Computed values

Calculations on Zn incorporated on the Y sublattice in cubic Y<sub>2</sub>O<sub>3</sub> (No. 206) (charge +1, spin 1, on the Y site with 6 O at a mean 2.28 Å, about C2 symmetry, nucleus: Y with 6 O at 2.23 to 2.36 Å, 2.36 Å from the atom with the most spin, mean of 2 alike) with HSE06 (remark: a lower, rearranged state exists; the isotropic part lacks core polarization) yield an A<sub>iso</sub>(⁸⁹Y) of 2.52 MHz and a ⁸⁹Y uniaxial hyperfine constant (A∥ − a<sub>iso</sub>)/2 of 0.13 MHz.
With r²SCAN on HSE06 geometries, we obtain for Sc on Hf's site next to Y on Zr's site in HfZrO4 (Pc) (polar orthorhombic phase, Hf and Zr in alternate (001) planes, charge -1, spin 1/2, about C1 symmetry, nucleus: Y with 8 O at 2.15 to 3.07 Å, part of the defect, 2.37 Å from the atom with the most spin) (remark: this charge is never the stable one; the isotropic part lacks core polarization) an A<sub>iso</sub>(⁸⁹Y) of 1.80 MHz and a ⁸⁹Y uniaxial hyperfine constant (A∥ − a<sub>iso</sub>)/2 of -0.55 MHz.